r²SCAN with a full core hole predicts that an O atom (neighbours Ga at 1.81 Å (which has 4 O), Zn at 1.96 Å (4 O), Zn at 1.96 Å (4 O); 2.81 Å from the defect) at an O vacancy (charge 0; the missing O was bonded to 1 In, 1 Ga and 2 Zn; nearest metals In at 1.7 Å, Ga at 1.7 Å, Zn at 2.4 Å, Zn at 2.8 Å and In at 3.6 Å) in amorphous InGaZnO4 (remark: such values missed their lab check; a learned potential made the glass) has a ΔE_onset (O K-edge XAS, relative to the same atom without the defect) of -0.45 eV and an O K-edge XANES centroid shift (same atom, with defect minus without) of 0.46 eV.